Calculated properties

[r2SCAN+U, with Gd³⁺ and U = 5 eV] GdAg2In (Fm-3m), U: 5, valence: 3: top of the occupied 4f states (r2SCAN+U) = -8.3 eV, lowest empty 4f level in r2SCAN+U = 3.6 eV
[r2SCAN+U, with Pm³⁺ and U = 5 eV] Pm2SCl2 (R-3m, no. 166), U: 5, valence: 3: top of the occupied 4f states (r2SCAN+U) = -7.1 eV, lowest empty 4f level in r2SCAN+U = 0.60 eV